[DFT-PBEsol] monoclinic Ga5BAs6 [Pm] (remark: doubtful: the gap is so narrow that the bands may be inverted): orientationally averaged effective hole mass (harmonic average) = 0.083 m₀